Q: What does r²SCAN give for Na2O2 in P-62m?
A: The mean Bader charge (Na) is 0.86 e and the mean Bader charge (O) is -0.86 e.